Calculated properties

According to HSE06 on r2SCAN geometries, an O atom (bonded to 1 In and 2 Ga at 1.80 to 2.18 Å) in amorphous InGaO_x (In/Ga = 1/1) (pristine, quenched model 6) (remark: such values missed their lab check; a learned potential made the glass) has a nuclear quadrupole coupling constant C_Q of ¹⁷O of 5.51 MHz.
According to r2SCAN, an O atom (bonded to 2 In and 1 Ga at 1.83 to 2.15 Å) in amorphous In-Ga oxide (In:Ga = 3:1) (defect-free, quenched sample 8) (remark: such values missed their lab check; a learned potential made the glass) has a nuclear quadrupole coupling constant C_Q of ¹⁷O of 5.96 MHz and an electric field gradient asymmetry parameter of 0.28.
At the LAK on r2SCAN geometries level, an O atom (bonded to 2 Ga and 1 Zn; 3.80 Å from the defect) at an O vacancy (charge +2; the missing O was bonded to 2 In, 1 Ga and 1 Zn; nearest metals Ga at 2.0 Å, In at 2.1 Å, Zn at 2.2 Å, In at 2.2 Å and In at 3.4 Å) in amorphous indium gallium zinc oxide with an atomic ratio of In:Ga:Zn = 3:2:1 (remark: such values missed their lab check; a learned potential made the glass) shows a nuclear quadrupole coupling constant C_Q of ¹⁷O of 4.84 MHz.
At the LAK on r2SCAN geometries level, an O atom (bonded to 1 In and 3 Zn; 2.98 Å from the defect) at interstitial H (charge -1; as H on metal; nearest metals Zn at 1.7 Å, In at 2.1 Å, In at 2.2 Å, In at 3.0 Å and In at 3.0 Å) in amorphous InZnO_x (In/Zn = 2/1) (remark: such values missed their lab check; a learned potential made the glass; usually not the lowest form at this charge) shows a nuclear quadrupole coupling constant C_Q of ¹⁷O of 2.57 MHz.
At the HSE06 on r2SCAN geometries level, an O atom (neighbours Zn at 1.95 Å (which has 4 O), Zn at 2.00 Å (4 O), In at 2.10 Å (5 O), Zn at 2.45 Å (3 O); 3.34 Å from the defect) at an O vacancy (charge 0; the missing O was bonded to 1 In and 2 Zn; nearest metals Zn at 1.6 Å, Zn at 1.6 Å, In at 1.9 Å, Zn at 3.3 Å and Zn at 3.4 Å) in amorphous InZnO_x (In/Zn = 1/2) (remark: such values missed their lab check; a learned potential made the glass) shows a nuclear quadrupole coupling constant C_Q of ¹⁷O of -1.40 MHz and an electric field gradient asymmetry parameter of 0.62.
At the LAK on r2SCAN geometries level, an O atom (bonded to 4 In; 3.48 Å from the defect) at an O vacancy (charge 0; the missing O was bonded to 4 In; nearest metals In at 1.9 Å, In at 2.2 Å, In at 2.3 Å, In at 2.7 Å and In at 3.9 Å) in amorphous indium gallium zinc oxide with an atomic ratio of In:Ga:Zn = 4:1:1 (remark: such values missed their lab check; a learned potential made the glass) shows a nuclear quadrupole coupling constant C_Q of ¹⁷O of -3.36 MHz.
According to r2SCAN, an O atom (bonded to 2 Ga and 1 Zn at 1.81 to 1.90 Å) in amorphous Ga-Zn oxide (Ga:Zn = 5:1) (defect-free, quenched sample 6) (remark: such values missed their lab check; a learned potential made the glass) has a nuclear quadrupole coupling constant C_Q of ¹⁷O of 5.99 MHz and an electric field gradient asymmetry parameter of 0.60.
At the HSE06 on r2SCAN geometries level, an O atom (bonded to 1 In and 2 Ga; 3.86 Å from the defect) at an O vacancy with one H 2.8 Å away (charge -1; as H on metal; the missing O was bonded to 2 Ga and 2 Zn; the metals nearest to the vacant site are Ga at 1.5 Å, Ga at 1.6 Å, Zn at 2.5 Å, Zn at 2.8 Å and Ga at 3.6 Å) in reduced-density amorphous InGaZnO4 (ρ = 5.24 g cm⁻³) (remark: such values missed their lab check; a learned potential made the glass; metals trap two of the electrons, and in HSE06 such forms are almost never as stable as charge +1) shows a nuclear quadrupole coupling constant C_Q of ¹⁷O of 5.08 MHz.
At the HSE06 on r2SCAN geometries level, an O atom (bonded to 3 In at 2.04 to 2.17 Å) in amorphous InGaO_x (In/Ga = 2/1) (pristine, quenched model 7) (remark: such values missed their lab check; a learned potential made the glass) shows a nuclear quadrupole coupling constant C_Q of ¹⁷O of 4.95 MHz.
According to r2SCAN, an O atom (bonded to 1 In and 2 Ga; 3.66 Å from the defect) at an O vacancy (charge +2; the missing O was bonded to 3 Ga; nearest metals Ga at 1.8 Å, Ga at 2.0 Å, Ga at 2.3 Å, Ga at 2.5 Å and Ga at 3.2 Å) in amorphous InGaO_x (In/Ga = 1/5) (remark: such values missed their lab check; a learned potential made the glass; includes a lasting rearrangement of the glass) has a nuclear quadrupole coupling constant C_Q of ¹⁷O of 5.43 MHz and an electric field gradient asymmetry parameter of 0.34.
At the HSE06 on r2SCAN geometries level, an O atom (bonded to 4 In; 3.49 Å from the defect) at an O vacancy with one H 2.3 Å away (charge -1; as H on metal; the missing O was bonded to 1 In and 2 Zn; the metals nearest to the vacant site are Zn at 1.5 Å, Zn at 1.6 Å, In at 1.8 Å, In at 3.0 Å and In at 3.7 Å) in amorphous In-Zn oxide (In:Zn = 5:1) (remark: such values missed their lab check; a learned potential made the glass; it may ionize in a larger cell; metals trap two of the electrons, and in HSE06 such forms are almost never as stable as charge +1) shows a nuclear quadrupole coupling constant C_Q of ¹⁷O of 3.31 MHz.
At the r2SCAN level, an O atom (bonded to 2 Ga and 1 Zn at 1.88 to 1.99 Å) in amorphous GaZnO_x (Ga/Zn = 2/1) (pristine, quenched model 7) (remark: such values missed their lab check; a learned potential made the glass) shows a nuclear quadrupole coupling constant C_Q of ¹⁷O of 2.68 MHz and an electric field gradient asymmetry parameter of 0.13.
At the r2SCAN level, an O atom (bonded to 2 In, 1 Ga and 1 Zn at 2.04 to 2.33 Å) in amorphous indium gallium zinc oxide with an atomic ratio of In:Ga:Zn = 1:4:1 (pristine, quenched model 7) (remark: such values missed their lab check; a learned potential made the glass) shows a nuclear quadrupole coupling constant C_Q of ¹⁷O of 3.19 MHz and an electric field gradient asymmetry parameter of 0.74.
At the HSE06 on r2SCAN geometries level, an O atom (bonded to 2 In and 1 Ga; 3.66 Å from the defect) at interstitial H (charge +1; as a hydroxyl; nearest metals Ga at 2.4 Å, Ga at 2.4 Å, Ga at 3.0 Å, Ga at 3.1 Å and In at 3.4 Å) in amorphous InGaO_x (In/Ga = 1/2) (remark: such values missed their lab check; a learned potential made the glass) shows a nuclear quadrupole coupling constant C_Q of ¹⁷O of 4.27 MHz.
According to r2SCAN, an O atom (bonded to 2 Ga and 1 Zn at 1.88 to 1.98 Å) in amorphous indium gallium zinc oxide with an atomic ratio of In:Ga:Zn = 2:3:1 (pristine, quenched model 8) (remark: such values missed their lab check; a learned potential made the glass) has a nuclear quadrupole coupling constant C_Q of ¹⁷O of 5.25 MHz and an electric field gradient asymmetry parameter of 0.39.
At the r2SCAN level, an O atom (bonded to 1 Ga and 3 Zn at 1.90 to 2.12 Å) in amorphous GaZnO_x (Ga/Zn = 1/1) (pristine, quenched model 8) (remark: such values missed their lab check; a learned potential made the glass) shows a nuclear quadrupole coupling constant C_Q of ¹⁷O of -1.46 MHz and an electric field gradient asymmetry parameter of 0.53.
At the r2SCAN level, an O atom (bonded to 4 In; 2.63 Å from the defect) at an O vacancy holding two H (charge +2; as one H on metal and a hydroxyl; the missing O was bonded to 2 In and 1 Ga; nearest metals Ga at 1.7 Å, In at 2.3 Å, In at 2.9 Å, In at 3.3 Å and Zn at 3.4 Å) in amorphous indium gallium zinc oxide with an atomic ratio of In:Ga:Zn = 3:1:1 (remark: such values missed their lab check; a learned potential made the glass; includes a lasting rearrangement of the glass; the sign means little, as η is near 1) shows a nuclear quadrupole coupling constant C_Q of ¹⁷O of 1.99 MHz and an electric field gradient asymmetry parameter of 0.97.
At the HSE06 on r2SCAN geometries level, an O atom (bonded to 1 In, 2 Ga and 1 Zn at 1.89 to 2.53 Å) in amorphous indium gallium zinc oxide with an atomic ratio of In:Ga:Zn = 2:1:3 (pristine, quenched model 6) (remark: such values missed their lab check; a learned potential made the glass) shows a nuclear quadrupole coupling constant C_Q of ¹⁷O of -4.36 MHz.
According to LAK on r2SCAN geometries, an O atom (bonded to 1 Ga and 3 Zn; 3.23 Å from the defect) at interstitial H (charge +1; as a hydroxyl; nearest metals Zn at 2.4 Å, Ga at 2.5 Å, Zn at 2.6 Å, Zn at 2.6 Å and Zn at 2.8 Å) in amorphous Ga-Zn oxide (Ga:Zn = 1:5) (remark: such values missed their lab check; a learned potential made the glass; includes a lasting rearrangement of the glass) has a nuclear quadrupole coupling constant C_Q of ¹⁷O of 2.23 MHz.
According to r2SCAN, an O atom (bonded to 2 Ga and 1 Zn; 2.75 Å from the defect) at an O vacancy holding one H (charge +1; as H on metal; the missing O was bonded to 2 Ga and 1 Zn; nearest metals Zn at 1.9 Å, Ga at 2.0 Å, Ga at 2.4 Å, Zn at 3.2 Å and Ga at 3.3 Å) in amorphous GaZnO_x (Ga/Zn = 1/2) (remark: such values missed their lab check; a learned potential made the glass; the sign means little, as η is near 1) has a nuclear quadrupole coupling constant C_Q of ¹⁷O of 5.62 MHz and an electric field gradient asymmetry parameter of 0.99.